## KBH4 [P42/nmc], (100) surface, 9.3 Å film
PBEsol results
E_vac − E_CBM: 1.06 eV

## ILaTl, substitutional Sr impurity at the La site in a sheet, sublattice concentration 1/8
r2SCAN results
remark: doubtful: a reported test of magnetic order or of stability may not show what is said of it
substitution energy E_sub: 0.20 eV

## SbSc2, film, in (101) orientation,, approx. thickness 7 Å, Cu instead of the outermost Sc
OFR2 results
computed E_gap: 0.00 eV

## Au12Ge [Im-3], (001) facet, 11.5 Å thick film
SOGGA results
WF: 4.98 eV

## Ag3Au2La3 [P-62m], (10-10) facet, 6.4 Å thick film
r2SCAN results
surface energy σ: 1.11 J/m²

## Mo3Ta4 [R3m]
EAM (force field) results
cell volume per atom: 16.9 Å3/atom

## RuB2 [Pmmn], (100) surface, 5.7 Å film
r2SCAN results
surface energy σ: 2.67 J/m²

## N2NaTa [I-42d], neutral Ta self-interstitial, 32 atoms/cell
r²SCAN+D3(BJ)-ATM results
total magnetization of the cell: 0.993 μ_B
largest local spin magnetic moment μ_spin: 0.104 μ_B

## I6K2ScTl [R3]
HSE06 results
computed largest energy gap near the Fermi level: 3.516 eV
computed HOMO-LUMO energy gap ΔEHL: 3.516 eV

## zinc(II) oxide (ZnO) [F-43m], substitutional Sn impurity at the Zn site, sublattice concentration 1/16
r2SCAN results
a-axis length: 4.598 angstrom
⟨d⟩ from the doped site to its 4 NNs: 2.168 angstrom
change in average atomic volume: 3.028 %

## Cu2Rb2STe [Amm2], substitutional N impurity at the S site, sublattice concentration 1/6
LDA results
remark: doubtful: it includes the strain energy of another functional's geometry
substitution energy E_sub: 3.46 eV

## GdNi4As2 [P42/mnm], (100) surface, 7.2 Å film
r2SCAN results
WF: 4.69 eV

## Co4CrFe3Mn3Si5 [R3m]
PBEsol results
remark: doubtful
magnetic moment: 0.69 μB per atom

## CdMgSSe [Pm], (010) facet, 14.6 Å thick film
LDA results
valence band maximum below the vacuum level: 6.11 eV

## SmCo2B2 [I4/mmm]
PBEsol results
magnetic moment: 1.14 μB per atom

## LaMgNi2P2 [P-3m1], (11-20) facet, 7.9 Å thick film
HSE06 results
computed E_gap: 0.00 eV

## Au7Pt [Fm-3m], neutral Pt-site vacancy, 32 atoms/cell
HSE06 results
electronic density of states near the Fermi level (within about 0.4 eV): 0.237 states/eV per atom

## L12 Fe3Ni [Pm-3m], (111) facet, 4.0 Å thick film
LDA results
magnetic moment: 2.24 μB per atom

## Zr8N3O2 [C2/m]
r2SCAN results
ΔEf: -1.81 eV/atom

## SnTeS4 [C2/m]
rVV10 results
remark: doubtful
electron band mass: 0.47 m_e

## Cu6Zn [R-3]
PBEsol results
electronic density of states near the Fermi level (within about 0.4 eV): 0.303 states/eV per atom

## In2PSb [Amm2], (110) surface, 6.4 Å film
HSE06 results
electronic density of states near the Fermi level (within about 0.2 eV): 0.327 states/eV per atom

## Pb3S2Se [Immm], (100) surface, 4.2 Å film
LDA results
valence band maximum below the vacuum level: 5.01 eV

## O4TiW [P21], neutral Ti-site vacancy, 24-atom supercell, referenced to the pure elements
r²SCAN+rVV10 results
energy of formation: 4.63 eV

## Ge2Ni2PtRh [P4mm], substitutional Al impurity at the Ge site (next to 4 Ni, 4 Pt and 1 Rh), 12.5% Al substitution
PBEsol results
electronic density of states near the Fermi level (within about 0.4 eV): 0.564 states/eV per atom

## InPb3Ru2 [Fmmm]
r2SCAN results
calculated density: 11.13 g/cc
mean nearest-neighbor separation: 2.827 angstrom
a-axis length: 6.384 angstrom
unit-cell edge length b: 9.273 angstrom
c-axis lattice parameter: 9.458 angstrom
mean In–neighbor distance (10 nearest neighbors): 3.089 angstrom

## CaIn2Pd4 [P42/mnm], (100) facet, 7.8 Å thick film
TASK results
WF: 3.44 eV

## TlSe-type TlInTe2 [I4/mcm], (101) surface, 5.4 Å film
rev-vdW-DF2 results
valence band maximum below the vacuum level: 5.07 eV

## Ge4NiPt3Rh4 [P-43m]
optB86b-vdW results
cell volume per atom: 15.8 Å3/atom

## Ir3LaPt2 [P6/mmm], substitutional Ba impurity at the La site, sublattice concentration 1/6
r2SCAN results
remark: doubtful
substitution energy E_sub: 2.34 eV

## SnSi6C [Cm], (010) surface, 3.6 Å film
TM results
valence band maximum below the vacuum level: 4.78 eV

## Sb3As5Se12 [Pm]
SOGGA results
electron band mass: 0.33 m_e